1. OH-terminated amorphous SiO2 (4.1 OH/nm²), reaction O-SiHMe2* + H2O → O-SiMe2(OH)* + H2 (co-reactant's ligand exchange; following O-H* + SiH2Me2 → O-SiHMe2* + H2; the grafted Si is bonded to one O of the surface), 1.45 nm² simulation cell: r2SCAN+rVV10 (remark: one patch of a glass that a learned potential made) d(Si–O) at the TS (bond formed) 1.81 Å, d(H–O) at the TS (bond formed) 1.47 Å, d(H–H) at the TS (bond formed) 1.05 Å, R(O-H) in the transition-state geometry, shorter of the two bonds broken 1.03 Å, TS bond length of the longer of the two O–H bonds that are cleaved 1.17 Å, TS bond length of the Si–H bond that is cleaved 1.75 Å
2. H-terminated Si(111) (one H per surface Si atom), etch step (*Si)SiHF2 + H2O(g) → *SiH + SiHF2(OH)(g) (H2O breaking the last Si-Si back bond), lateral cell size: 1.15 nm²: r2SCAN+rVV10 Si-O distance at the transition state (a bond that the reaction forms) 1.77 Å, Si-H distance at the transition state (a bond that the reaction forms) 2.03 Å, scissile O–H bond length in the transition structure 1.08 Å, TS bond distance of the Si–Si bond cleaved in the reaction 2.94 Å, lower bound on the wavenumber of the unstable (imaginary) mode at the TS 532 cm-1